Calculations on orthorhombic silver tricyanomethanide (AgC4N3) in Ima2, No. 46 with HSE06+D3(BJ) yield a theoretical widest band gap in the vicinity of the Fermi level of 4.728 eV and a theoretical HOMO-LUMO gap of 4.728 eV. With DFT (PBEsol), we obtain for a substitutional P impurity at the S site (site 5 of 6) in rhombohedral Mg3CdZn2S6 in R3m, No. 160 (1 out of 18) (remark: doubtful: it relaxed to a cell whose proportions differ from the given one's by over 8%) a net spin magnetization integrated over the cell of 0.738 μ_B and a largest local magnetic moment (spin contribution) of 0.211 μ_B. With rev-vdW-DF2, we obtain for the (110) facet of B2 HfRu in Pm-3m, No. 221 (18.1-Å-thick slab) a vacuum work function of 4.6 eV. Calculations on the (010) surface of Sc5ZrSb6 in C2/m (18.4 Å film) with DFT (r2SCAN) yield a specific surface energy of 1.1 J/m2. With DFT (r2SCAN), we obtain for the (110) surface of TiMnRuAl in F-43m (6.3 Å film) (remark: doubtful) a theoretical band gap of 0.0 eV. Calculations on a sheet of Sc2CF2 in R-3m (2 layers) with vdW-DF3-opt1 yield a theoretical band gap of 1.0 eV. With DFT (PBEsol), we obtain for the (11-20) facet of hexagonal Ir3Ni in P-6m2, No. 187 (5.4-Å-thick slab) a vacuum work function of 5.0 eV. With DFT (PBEsol), we obtain for a neutral vacant Se site (site 2 of 3) in monoclinic La3PSe2 in C2/m, No. 12 (36-atom supercell, elemental reference states) an E_f of 4.6 eV. With hybrid DFT (HSE06), we obtain for the (100) facet of tetragonal Hg2SnSiAs4 in I-4, No. 82 (12.0-Å-thick slab) a theoretical band gap of 1.1 eV. With hybrid DFT (HSE06), we obtain for AgPtAu2Al4 in P21 a theoretical band gap of 0.0 eV. With DFT (r2SCAN), we obtain for a (110) surface slab of CrTi2Te4 (ca. 7 Å thick, in the ordered crystal's own setting, outermost Te sites occupied by S) a magnetic moment of 0.9 Bohr magnetons per atom. Calculations on monoclinic Pb7SSe4Te2 in C2/m, No. 12 with hybrid DFT (HSE06) yield a theoretical widest band gap in the vicinity of the Fermi level of 0.899 eV and a theoretical HOMO-LUMO gap of 0.899 eV.